| Crystal | System | Functional | Shortest Mo–Mo bond length [Å] | Longest Mo–Mo bond length [Å] | Distance from surface Mo to the bonded O atom of the adsorbate [Å] |
|---|---|---|---|---|---|
| bare (110)-oriented molybdenum surface | surface Mo atom (bonded to 10 Mo, and to O of the adsorbate; 0.1 Å above the adsorbate-free surface's top heavy atom) beside intact adsorbed SiMe3(OMe), surface coverage 0.89 nm⁻² | r2SCAN+rVV10 | 2.72 | 3.19 | 2.32 |